crystal, case, functional, remark, result
bare noncrystalline HfO2, "reaction Ru(tmm)(CO)3 → Ru(tmm)(CO)2* + CO (Ru(tmm)(CO)3 = tricarbonyl(trimethylenemethane)ruthenium) at a full inhibitor layer of aniline (bound by aniline → C6H6N* + H*; 1.7 per nm²), 1.19 nm² surface unit cell", r²SCAN+rVV10, an unconfirmed saddle; one patch of a glass that a learned potential made, Bader partial charge on the reacting O atom in the transition-state structure -1.29 e; Bader partial charge on the reacting Ru atom in the transition-state structure 0.88 e; Bader partial charge on the reacting C atom in the transition-state structure 1.13 e
clean (111) surface of copper, "reaction Ru(EtCp)(dmpd) → Ru(dmpd)* + EtCp* (Ru(EtCp)(dmpd) = (2,4-dimethylpentadienyl)(ethylcyclopentadienyl)ruthenium) at a full inhibitor layer of aniline (bound by aniline → C6H6N* + ½ H2; 5.4 per nm²), 1.48 nm² slab cell, gas phase at 10 Pa", transition-state theory on rev-vdW-DF2//r²SCAN+rVV10, "not checked against measurements; a surface atom is drawn up, over an unknown barrier; from a constrained structure, not a true saddle; the final products' energy is unknown; with estimated vibrations", "log10 of the net turnover frequency in s⁻¹ at 150 °C, neglecting competing reactions -34.6; log10 of the net turnover frequency in s⁻¹ at 250 °C, neglecting competing reactions -28.2; log10 of the net turnover frequency in s⁻¹ at 350 °C, neglecting competing reactions -23.9"